Computed values

gaseous NiCl2(cod) (name: dichloro(1,5-cyclooctadiene)nickel) was studied in ωB97M-V//ωB97X-D3(BJ), where its Ni 3d character of the excess-electron orbital in the relaxed anion equals 81 %, its Cl 3p character of the excess-electron orbital in the relaxed anion equals 13 % and its root-mean-square radius of the excess electron's orbital at the optimized anion geometry equals 1.3 Å.